tetragonal YSc2N3 (space group I4/mmm, #139), carbon replacing nitrogen (C_N) (next to 5 Sc and 1 Y), site fraction 1/15 by LDA → substitution energy 4.46 eV
triclinic NbSe2Br2 (space group P-1, #2), 2D slab, number of layers: 2 by LDA → electron affinity 4.46 eV
trigonal HfNbS4 (space group P-3m1, #164), neutral hafnium-on-niobium antisite (Hf_Nb), 24-site supercell, all Δμ = 0 relative to the elemental phases by LDA (remark: doubtful: it includes the strain energy of another functional's geometry) → formation energy -1.65 eV
CuAu-ordered In0.5Ga0.5Sb, neutral gallium-on-indium antisite (Ga_In), 32-site supercell, all Δμ = 0 relative to the elemental phases by PET-OMat-S (machine-learned potential) → formation energy -0.06 eV
1T-tin diselenide (space group P-3m1, #164), 2D slab, number of layers: 2 by vdW-DF-cx → cleavage energy 0.32 J/m2
hexagonal ZrTi2 (space group P-6m2, #187), molybdenum replacing zirconium (Mo_Zr), site fraction 1/12 by r²SCAN → substitution energy 0.13 eV
rhombohedral GeSi3C3Sn(11-20) surface (space group R3m, #160), 5.0-Å-thick slab by r²SCAN → work function 4.66 eV
orthorhombic ordered W0.5Mo0.5Se2 (space group Pmma, #51), 2D slab, 1L by optB88-vdW (remark: doubtful: it includes the strain energy of another functional's geometry) → formation energy -0.51 eV/atom
rhombohedral WTi3C4 (space group R-3m, #166), hafnium replacing titanium (Hf_Ti) (site 2 of 2), site fraction 1/12 by r²SCAN (remark: doubtful: it includes the strain energy of another functional's geometry) → substitution energy 0.09 eV
orthorhombic GeSeS (space group Ima2, #46) by B3LYP → computed band gap 2.48 eV
orthorhombic Ta3Al5 (space group Pmmm, #47), neutral aluminum monovacancy (V_Al) (site 3 of 4), 32-site supercell by PBEsol → density of states within about 0.4 eV of the Fermi level 0.498 states/eV per atom
trigonal ordered Si0.5Ge0.25Sn0.25(11-20) surface (space group P3m1, #156), H-passivated thin film, t = 6.1 Å by PBEsol → distance between the film's outermost nuclei other than H 4.287 Å, shortest distance between two atoms other than H 2.352 Å
trigonal TiNbCN(11-20) surface (space group P3m1, #156), 8.9-Å-thick slab by PBEsol → density of states within about 0.2 eV of the Fermi level 0.481 states/eV per atom
tetragonal Sr2CuO4(001) surface (space group I4/mmm, #139), 18.3-Å-thick slab by r²SCAN → computed band gap 0.00 eV
SrMg2As2 (space group P-3m1), In substituting for Mg, under -3% of biaxial strain in the (0001) plane (on the ordered crystal's own axes), 16.7% In by PBE → lattice constant a 4.311 Å, lattice constant c 7.633 Å, mean distance from the doped site to its 4 nearest neighbours 2.742 Å, change in volume per atom 0.817 %
tungsten, (110) slab, with a thickness of about 9 Å by PBEsol → density of states within about 0.2 eV of the Fermi level 0.715 states/eV per atom